## Sr2MnO3 (Immm), -0.5% uniaxial strain along [010]
GGA-PBEsol results
DOS near EF (about ±0.2 eV): 0.185 states/eV per atom
spin polarization near the Fermi level: -22.95 %
largest on-site spin moment: 2.718 Bohr magnetons
E_strain: 0.225 meV/atom
uniaxial stress (tension positive): -1.060 GPa